1. wurtzite ZnO (No. 186), Zn vacancy defect (v_Zn), charge -1, spin 1/2, about Cs symmetry, nucleus: Zn with 4 O at 1.96 to 1.98 Å, 4.82 Å from the atom with the most spin, mean of 2 alike: HSE (remark: the sign means little, as η is near 1) quadrupole coupling eQVzz/h of ⁶⁷Zn 2.83 MHz, field-gradient asymmetry η 0.99
2. ZnGaInO4 (No. 10), F–Al defect pair (F_i–Al_Ga), Ga and Zn ordered in rows, charge +2, spin 3/2, about C1 symmetry, nucleus: Zn with 4 O at 1.94 to 2.00 Å, 4.23 Å from the atom with the most spin: PBEsol on HSE06 geometries quadrupole coupling eQVzz/h of ⁶⁷Zn -5.50 MHz, net spin on the atom (in its Voronoi cell) 0.021 electrons